Computed values

* GeSiO4 (space group Cc), (010) surface, 4.4 Å film: PET-MAD-S 1.6 (machine-learned potential) surface energy per unit area 0.6 J/m2
* ZrO2 (space group Pca21), (100) surface, 7.9 Å film: rigid-ion Morse (force field) surface energy per unit area 2.1 J/m2 [experiment: ZrO2 (monoclinic, P21/c): mean surface energy = 1.9 J/m² (surface enthalpy, derived from calorimetric data)]
* CaMgSi (calcium magnesium silicide) (space group Pnma), (0 0 1) surface, 16.5 Å film: r2SCAN+D3(BJ) (remark: doubtful: it includes the strain energy of another functional's geometry) surface energy per unit area 1.1 J/m2
* Mo2Ga5 (space group P4/mbm), (100) surface, 9.1 Å film: DFT (LDA) (remark: doubtful: it includes the strain energy of another functional's geometry) surface energy per unit area 1.8 J/m2
* B1 calcium selenide, (1 1 0) surface, 6.2 Å film: DFT-r2SCAN surface energy per unit area 1.0 J/m2
* Pt2GeSi (space group Pmc21), (010) surface, 18.0 Å film: PET-OMat-S (machine-learned potential) surface energy per unit area 1.5 J/m2
* Al5P4As (space group R3m), (11-20) surface, 5.9 Å film: DFT (LDA) (remark: doubtful: it includes the strain energy of another functional's geometry) surface energy per unit area 1.1 J/m2
* ZrTi2N2O (space group I4mm), (1 1 0) surface, 4.4 Å film: DFT-PBEsol surface energy per unit area 1.3 J/m2